Mn7As3P in Amm2 was studied in DFT-PBEsol, where its calculated electronic band gap equals 0.0 eV.

monoclinic In5GaPAs5 in Cm, no. 8 was studied in DFT-HSE06, where its calculated electronic band gap equals 0.6 eV.

Within HISS, the (001) surface of monoclinic BaPdIn intermetallic in C2/m, no. 12 (22.8 Å thick layer) is found to have a calculated electronic band gap of 0.0 eV.

monoclinic SrTeF6 (010) in C2/m, no. 12 (9.5 Å thick layer) was studied in DFT-r2SCAN, where its calculated electronic band gap equals 3.7 eV.

triclinic Rb2Cd2OSe2 in P-1, no. 2 was studied in DSH, where its calculated electronic band gap equals 3.1 eV.

tetragonal Mn2Co4ZnIn intermetallic in P4/mmm, no. 123 was studied in HSE03, where its calculated electronic band gap equals 0.0 eV.

In3Ga5As7Sb in Pm was studied in DFT-r2SCAN, where its calculated electronic band gap equals 0.0 eV.

Within HISS, monoclinic calcium magnesium fluoride CaMgF4 (001) in C2/c, no. 15 (7.8 Å thick layer) is found to have a calculated electronic band gap of 9.0 eV.